First-principles data

We ran r2SCAN meta-GGA on VRu2Zn [#123] and found that its shear modulus of elasticity is 94.6 GPa, its tensile modulus is 251 GPa, its Poisson's ratio is 0.33, its ρ_calc is 9.94 g/cm^3, its B is 237 GPa and its universal elastic anisotropy index is 0.31.
We ran r2SCAN meta-GGA on BaMgAsF [#129] and found that its shear modulus of elasticity is 29.6 GPa, its tensile modulus is 73.8 GPa, its Poisson's ratio is 0.25, its ρ_calc is 4.57 g/cm^3, its B is 47.9 GPa and its universal elastic anisotropy index is 0.40.
We ran r2SCAN meta-GGA on L12 HfIr3 and found that its wavelength at the reflectance minimum is 450 nm and its R at the reflectance dip is 43 %.
When Ba2ThF8 [#139] is calculated with r2SCAN meta-GGA, the density of states effective mass for electrons is 0.70 m₀, the conduction-band effective DOS at 300 K is 1.5e+19 cm⁻³, the energy separation between the two lowest conduction bands is 0.16 eV, the hole effective mass mp* is 13 m₀, the hole DOS effective mass is 8.9 m₀ and the effective density of states in the valence band at 300 K is 6.7e+20 cm⁻³.
When C18H14BrNO2S [#2] is calculated with HSE06 hybrid DFT, the theoretical smallest direct band-gap energy Eg,dir is 3.93 eV and the theoretical band gap with SOC is 3.91 eV.
When Ba2AlGe3 [Fmmm] is calculated with r2SCAN meta-GGA, the ħω_p is 3.51 eV, the Fermi-surface rms average of vF is 5.26 ×10⁵ m/s, the product of electrical resistivity ρ and carrier mean free path λ is 22.8 ×10⁻¹⁶ Ω m², the minimum plasma energy ħω_p is 1.95 eV, the plasma frequency along the direction where it is highest is 4.21 eV and the ρλ along the most favorable axis is 16.6 ×10⁻¹⁶ Ω m².
We ran r2SCAN meta-GGA on V4CoIr3 [I4/mmm] and found that its 3d-projected electron count per V site in the occupied bands is 3.9, its centre of gravity of the occupied V 3d states with respect to the Fermi energy is -2.22 eV, its 3d-projected electron count per Co site in the occupied bands is 7.8, its centre of gravity of the occupied Co 3d states with respect to the Fermi energy is -2.16 eV, its 5d-projected electron count per Ir site in the occupied bands is 7.9 and its centre of gravity of the occupied Ir 5d states with respect to the Fermi energy is -3.69 eV.
When K2LiVO4 [#36] is calculated with HSE06 hybrid DFT, the theoretical E_gap is 5.60 eV.
We ran r2SCAN meta-GGA on BaIr2 [#191] and found that its mean ε2 over 800–2500 nm (interband only, no Drude term) is 12.
When Ra2AcRuO6 [R-3] is calculated with r2SCAN meta-GGA, the net magnetization is 0.00 μB/atom.
We ran r2SCAN+rVV10 on Ag2TaBr8 [#10] and found that its Ag-4d N(EF) per eV per Ag atom is 0.22, its Ta-5d N(EF) per eV per Ta atom is 0.028 and its Br-4p N(EF) per eV per Br atom is 0.13.
When TiFe3Si2 [#164] is calculated with r2SCAN meta-GGA, the formation enthalpy is -0.44 eV/atom.
We ran r2SCAN meta-GGA on Zr3NiIr2In2Al [Amm2] and found that its nickel electric field gradient (Vzz) is 3.22 ×10²¹ V/m², its η of the EFG at Ni is 0.22, its abs(CQ) for Ni is 12.6 MHz, its highest ν_NQR(Ni) is 6.37 MHz, its indium electric field gradient (Vzz) is 7.91 ×10²¹ V/m² and its η of the EFG at In is 0.50.
When MgCrAs2O7 [P21/c] is calculated with HSE06 hybrid DFT, the theoretical smallest direct band-gap energy Eg,dir is 2.80 eV.
We ran r2SCAN meta-GGA on MgTi2CoIr2Ga2 [P-4m2] and found that its N(EF) with SOC is 0.46 per eV per atom.
When CaAl12 [I4/mmm] is calculated with r2SCAN meta-GGA, the R at λ = 450 nm is 86 %, the R at λ = 550 nm is 86 %, the R at λ = 633 nm is 85 % and the R at λ = 650 nm is 85 %.